[r2SCAN] HfNb2Ga2 (P4/mbm, no. 127), (1 0 0) surface, 7.0 Å film: average distance from each atom to its closest neighbor = 2.645 angstrom, film thickness measured between the outermost atomic centers = 5.524 angstrom, separation of the closest pair of atoms = 2.571 angstrom
[GAM] ilmenite NiTiO3 (R-3), Fe substituting for Ti, 1 in 8 (remark: not the ground state): computed maximum gap around the Fermi energy = 0.276 eV, computed energy separation between the highest filled and lowest empty states = 0.000 eV
[MACE-MPA-0 (machine-learned potential)] MoWGa4Sb2O16 (Immm, no. 71): B_0 = 185 GPa
[HSE06+D3] TeP2O6Cl2 (P-3, no. 147): computed bandgap energy = 4.95 eV
[HSE06] Co3Pt3Ni2 (Immm, no. 71), (0 1 0) surface, 9.3 Å film (remark: doubtful: it includes the strain energy of another functional's geometry): specific surface energy = 1.91 J/m²
[WC] CoCu3 (C2/m), (010) surface, 3.7 Å film: E_vac − E_F = 4.22 eV
[PBEsol] Rb4BeP2 (R-3m, no. 166): volume = 34.9 Å³/atom
[HSEsol] Ba2CdSb2 (Cmc21, no. 36), (1 0 0) surface, 4.9 Å film: computed E_g^dir = 1.632 eV